| Compound | System | Method | Remark | Result |
|---|---|---|---|---|
| clean (110) facet of W | reaction MoCl5 → MoCl4* + Cl* at a full inhibitor layer of trimethylamine (bound by NMe3 → C3H8N* + ½ H2; 3.4 per nm²), 1.48 nm² cell | r2SCAN+rVV10 | - | Bader atomic charge of the W atom taking part in the reaction, at the transition state 0.21 e; Bader atomic charge of the Mo atom taking part in the reaction, at the transition state 1.15 e; Bader atomic charge of the Cl atom taking part in the reaction, at the transition state -0.67 e |
| wurtzite AlN with Mg on 16.7% of the cation sites and Si on 16.7% of the cation sites | (0001) film at +2% biaxial strain, one quasi-random Al32Mg8Si8N48 cell | DFT-PBEsol | the same calculation in r2SCAN+rVV10 missed its lab check | kt² 13.2 % |
| the gas-phase dissociative ionization e⁻ + TiCpBr3 → TiCpBr2 + Br⁺ + 2 e⁻ | - | r2SCAN-D4//ωB97X-D3(BJ) | not checked against measurements | thermochemical onset at 0 K 15.03 eV |
| short-circuited LaNiO3(001)/wurtzite AlN(0001)/LaNiO3(001) capacitor with NiO2-terminated electrodes | 8 cation planes thick, cubic perovskite LaNiO3 strained to fit the film, single domain | LDA on r2SCAN+rVV10 geometries | the same calculation in HSE06 missed its lab check; an electrode reconstructed; an interface reacted; sensitive to spin | n-type SBH (polarization away from the interface) 2.95 eV; Φn (P pointing toward the interface) 3.11 eV; hole injection barrier at the electrode from which the polarization points away 1.38 eV; depth of the valence-band maximum below the electrode Fermi level (P toward the interface) 1.21 eV |
| interstitially incorporated Ge in amorphous Si3N4 | charge +1, Fermi level at mid-gap, mean over cells' lowest sites | DD-PBE0 on r2SCAN geometries | not checked against measurements; a learned potential made the glass; the guest binds to a flaw of the glass in some cells; charge or spin leaves the guest in some cells | solution energy referenced to the isolated Ge atom -1.21 eV |
| gaseous Rh(NO)⁻ | doublet, anion of: nitrosylrhodium | ωB97X-D3(BJ) | - | ZPVE 0.162 eV |
| Ir(111) slab with a p(2×2) array of O adatoms in threefold fcc positions (¼ monolayer) | F atom (bonded to C, and to Ir of the surface) of intact adsorbed hexafluorobutadiene, coverage 0.98 per nm² | PBEsol ΔSCF on r2SCAN+rVV10 geometries | not checked against measurements; at best metastable, as a reacted form is lower; a bond of the surface opens | shift in fluorine 1s binding energy, referred to the vacuum level by adding the adsorbate-free surface's work function, from that of C-bonded F lying 1.31 Å from its heavy neighbor in C4F6 vapor -4.11 eV |
| a-Al2O3/a-InGaZnO4 interface with a nearby oxygen vacancy | 0.7 Å into the amorphous InGaZnO4 from interface 2 | DFT-r2SCAN | one site in one model; shallow levels aren't counted; a lower structure may be missing | stable defect charge from VBM to CBM of amorphous InGaZnO4 2 e |
| pair of neutral Al and S atoms in vacuum | lowest electronic state found, relative to the separate atoms | scalar-relativistic ωB97M-V | not checked against measurements | pair interaction energy at an interatomic distance of 1.5 Å 2.846 eV; pair interaction energy at an interatomic distance of 1.6 Å -0.307 eV; pair interaction energy at an interatomic distance of 1.8 Å -3.416 eV |
| amorphous SiO2 with 4.1 OH per nm² | HfCl4 adsorbed on a full inhibitor layer of butylphosphonic acid (bound by BuPO3H2 + OH* → PC4H10O3* + H2O; 3.4 per nm²), less one molecule per cell,, 1.45 nm² cell | r2SCAN+rVV10 | one patch of a glass that a learned potential made; the slab has a lower form | shortest chlorine–hydrogen distance, from the molecule to an inhibitor 2.13 Å; shortest hafnium–oxygen distance, from the molecule to an inhibitor 2.10 Å; height of the precursor's Hf relative to the undisturbed layer's topmost non-H atom -3.0 Å; Q_Bader(adsorbate) -0.10 e |
| 2H-MoSe2 (space group P63/mmc) with V replacing 3.12% of the Mo atoms (5.0×10²⁰ cm⁻³) | bulk layered crystal, periodic array of neutral dopants, at the undoped r2SCAN+rVV10 lattice, no spin-orbit coupling | TASK on r2SCAN+rVV10 geometries | not checked against measurements; the sampled k-points may miss some valleys | Fermi level position below the valence band maximum 0.208 eV; εc − εF 1.384 eV |
| aqueous cleavage of the Si-O bond of Si(OH)-O at a corner of the cage Si4O6, whose other corners bear H (a cluster model of SiO2) by water | 3 further explicit waters, in pure water, associative path | LC-ωPBE-D3(BJ)/SMD//B3LYP-D4 | this method missed its lab check | Gibbs free energy of the reactant complex relative to the separated reactants at 25 °C 15.0 kJ mol⁻¹; relative Gibbs energy of TS1 (Si-O formation, 25 °C, separated reactants taken as zero) 40.6 kJ mol⁻¹; ΔG of the first intermediate (adduct) vs. separated reactants at 25 °C 24.5 kJ mol⁻¹; Gibbs free energy change from the separated reactants to the second intermediate, an adduct, at 25 °C 44.0 kJ mol⁻¹; free energy of the third transition state (Si-O bond breaking with hydrogen transfer) with respect to the isolated reactants at 25 °C 61.4 kJ mol⁻¹; ΔG of the product complex vs. separated reactants (25 °C) -57.2 kJ mol⁻¹ |